When monolayer SnS on NbSe2 is calculated with r2SCAN+rVV10 with HSE06 band edges (remark: this method failed a lab check: a barrier's change between two contacts, against spectra), the Schottky barrier to the conduction band is 1.87 eV and the Schottky barrier to the valence band is 0.268 eV. We ran r²SCAN on AlV on amorphous ZrO2 (remark: a learned potential made the glass) and found that its separated-electrode WF is 4.123 eV and its unrelaxed work of adhesion is 2.267 J m-2.